{"formula": "YLuO4", "sg": "C2/m", "xc": "PBEsol0+SOC", "theoretical E_gap [eV]": 6.51}
{"formula": "KIrSe2", "sg": "R3m", "xc": "WC", "theoretical E_gap [eV]": 0.83}
{"formula": "Sr2MgGa7", "sg": "C222", "xc": "r²SCAN+D3(BJ)", "theoretical E_gap [eV]": 0.00}
{"formula": "Pd2Te2IBr3", "sg": "Pm", "xc": "HSE06 hybrid DFT", "theoretical E_gap [eV]": 0.42}